Calculated properties

With SG4, we obtain for SrIn2S2Se2 (Cccm) a volume of 26.8 Å³/atom.

With PBEsol, we obtain for BaCuFP (P4/nmm) a volume of 18.7 Å³/atom.